First-principles data

1. thermal atomic layer deposition of Rh on Rh(211) from Rh(acac)(CO)₂ and N₂H₄, with the metal precursor dosed first, doses: 10 Pa for 2 s then 100 Pa for 10 s, with 5 s purges, acac: acetylacetonate: a mean-field microkinetic model on optB88-vdW//rev-vdW-DF2 (worse than guessing on published processes) (remark: this model missed its lab check; every site acts as a step edge in the model; the precursor already loosens a ligand as it lands; the model has no sink for the precursor's carbon, so any that stays limits growth; no growth of Rh, with solid C favoured; that may be false, as this functional puts deposition too far uphill) net Rh growth per cycle (100 °C) 0.10 atoms/nm²